{"compound": "orthorhombic Sr2Pd2Tl", "space_group": "No. 71", "method": "r²SCAN", "density [g/cm³]": 7.55, "energy above competing phases [meV/atom]": 29, "cohesive energy [eV/atom]": 3.37, "states at Fermi level [per eV per atom]": 0.48}
{"compound": "orthorhombic YZr4Si3", "space_group": "No. 40", "system": "treated as non-magnetic", "method": "r²SCAN", "density [g/cm³]": 5.53, "cohesive energy [eV/atom]": 5.93, "states at Fermi level [per eV per atom]": 0.452}
{"compound": "MgGaF3", "space_group": "Pm-3m", "method": "r²SCAN", "density [g/cm³]": 3.95, "energy above competing phases [meV/atom]": 196, "cohesive energy [eV/atom]": 4.32}
{"compound": "MoTcAs", "space_group": "Pnma", "method": "r²SCAN", "density [g/cm³]": 9.92, "energy above competing phases [meV/atom]": 166, "cohesive energy [eV/atom]": 4.97, "states at Fermi level [per eV per atom]": 0.59}
{"compound": "hexagonal WMo3Se8", "space_group": "No. 194", "method": "r2SCAN+rVV10", "density [g/cm³]": 7.39, "energy above competing phases [meV/atom]": -1, "cohesive energy [eV/atom]": 4.72}
{"compound": "BaSr2TiO5", "space_group": "P4/mmm", "method": "GGA-PBEsol", "density [g/cm³]": 5.39}
{"compound": "cubic NaPaIr2", "space_group": "No. 225", "method": "r²SCAN", "density [g/cm³]": 14.35, "energy above competing phases [meV/atom]": 365, "cohesive energy [eV/atom]": 5.75, "states at Fermi level [per eV per atom]": 0.61}
{"compound": "Ba3Tb8CdPd4O20", "space_group": "I4", "method": "r²SCAN", "density [g/cm³]": 8.43, "energy above competing phases [meV/atom]": 47}